We ran r2SCAN on substitutional Si on the Ge site in MgY₂Ge₂ (space group P4/mbm) (dopant: Si, 12.5%) and found that its density of states within about 0.4 eV of the Fermi level is 0.273 states/eV per atom.

When WCo₂Ni₂Si₇ (space group R3m) is calculated with PBEsol, the density of states within about 0.4 eV of the Fermi level is 0.334 states/eV per atom.

When a neutral Pt vacancy defect (site 1 of 2) in Pt₃Ag (space group Cmmm) (32-atom supercell at +0.5% (110) epitaxial strain) is calculated with BLYP, the density of states within about 0.4 eV of the Fermi level is 0.846 states/eV per atom.

When substitutional Se on the Te site in HfSiTe (hafnium silicon telluride) (space group P4/nmm) (site fraction 1/8) is calculated with PBE+D3(BJ), the density of states within about 0.4 eV of the Fermi level is 0.182 states/eV per atom.

When HfNbTi₂O₈ (space group Cmm2) is calculated with PBEsol (remark: doubtful), the density of states within about 0.4 eV of the Fermi level is 0.345 states/eV per atom and the spin polarisation near the Fermi level is 38.00 %.

When Hf₃TiN₄ (space group Cm) is calculated with vdW-DF-cx, the density of states within about 0.4 eV of the Fermi level is 0.292 states/eV per atom.

We ran PBEsol on Si₅C₃Ge₂ (space group Cm) and found that its density of states within about 0.4 eV of the Fermi level is 0.174 states/eV per atom.

We ran PBE on TiTaNbAl₉ (space group Fmm2) and found that its density of states within about 0.4 eV of the Fermi level is 0.272 states/eV per atom.

We ran PBEsol on Ni₂Ge (dinickel germanide) (space group Pnma) and found that its density of states within about 0.4 eV of the Fermi level is 0.469 states/eV per atom.

When neutral N at an interstitial site in zeta-Fe2N-type ditungsten carbide (supercell size: 24 atoms) is calculated with PBE, the density of states within about 0.4 eV of the Fermi level is 0.508 states/eV per atom.

When EuZn₂Ge₂ (space group P4/nmm) is calculated with PBE, the density of states within about 0.4 eV of the Fermi level is 0.650 states/eV per atom, the spin polarisation near the Fermi level is 67.82 % and the largest spin moment on one atom is 6.556 μB.

We ran PBE on TiAl₂GaO₆ (space group R3) (remark: doubtful) and found that its density of states within about 0.4 eV of the Fermi level is 0.331 states/eV per atom and its spin polarisation near the Fermi level is 98.50 %.

When a neutral Se vacancy defect in 1T-titanium diselenide (space group P3̄m1) (27-atom supercell at -3.6% (0001) epitaxial strain) is calculated with PBE+D3(BJ), the density of states within about 0.4 eV of the Fermi level is 0.440 states/eV per atom.

We ran LDA on MoN (molybdenum mononitride) (space group P6₃/mmc) and found that its density of states within about 0.4 eV of the Fermi level is 0.390 states/eV per atom.

We ran PBEsol on substitutional Pb on the Al site in ZrTaAlC (space group P3̄m1) (dopant: Pb, 12.5%) and found that its density of states within about 0.4 eV of the Fermi level is 0.357 states/eV per atom.

When IrRh4Al5 (space group P4/m) is calculated with PBEsol (remark: doubtful), the density of states within about 0.4 eV of the Fermi level is 0.276 states/eV per atom.

When MoFeGa₂Ge₂ (space group P4̄m2) is calculated with LDA, the density of states within about 0.4 eV of the Fermi level is 0.714 states/eV per atom, the spin polarisation near the Fermi level is -25.64 % and the largest spin moment on one atom is 1.541 μB.

When Ge substituting for Al in Ti2AlC MAX phase (space group P63/mmc) (25% Ge) is calculated with PBE, the density of states within about 0.4 eV of the Fermi level is 0.380 states/eV per atom.

When neutral interstitial Cu in Al₂Cu (space group P3̄m1) (supercell size: 27 atoms) is calculated with PBEsol, the density of states within about 0.4 eV of the Fermi level is 0.269 states/eV per atom.

When the (110) surface of alpha-tungsten monoboride (5.6 Å thin film) is calculated with r2SCAN, the density of states within about 0.4 eV of the Fermi level is 0.419 states/eV per atom.

We ran WC on neutral N at an interstitial site in LiBC₅ (space group Amm2) (supercell size: 28 atoms) and found that its density of states within about 0.4 eV of the Fermi level is 0.108 states/eV per atom.

We ran LDA on substitutional Zr on the Ti site in Ti₂CoNiSi₈ (space group Cmmm) (site fraction 1/4) and found that its density of states within about 0.4 eV of the Fermi level is 0.385 states/eV per atom.

When ZrBr3 (space group P63/mcm) is calculated with PW91 (remark: doubtful), the density of states within about 0.4 eV of the Fermi level is 0.328 states/eV per atom.

We ran r2SCAN on a neutral Zr-on-Hf antisite in Hf3ZrNb4N8 (space group P-6m2) (32-atom cell) and found that its density of states within about 0.4 eV of the Fermi level is 0.359 states/eV per atom.